Simulation summary

At the LDA level, La2RuBiO6 in Fm-3m shows an E_form of -2.19 eV/atom.

According to revTPSS, Ta3W2Al5 in P4/mmm (remark: doubtful: it includes the strain energy of another functional's geometry) has an E_form of -0.07 eV/atom.